DFT results

fluorite CoSi₂ Σ11 (113)[11̄0] STGB containing Ta substituted for Si, boundary loaded with 1.07 solute atoms per nm² by r²SCAN -> closest Ta-Co approach 2.38 Å, closest Ta-Si approach 2.62 Å, Δδ_n (normal expansion, relative to clean GB) 0.04 Å